crystal, space group, functional, ΔEf [eV per atom]
Al1 B2 Sb3, P-6m2, PBE+D3(BJ), 0.6
Cd1 Pb1 S1 Se1, P4/mmm, PET-OMat-S (machine-learned potential), -0.4
NiAgCuAl, F-43m, MS2, -0.1
Ca1 Hf1 O6 Pb1 Zr1, F-43m, MACE-MPA-0 (machine-learned potential), -3.0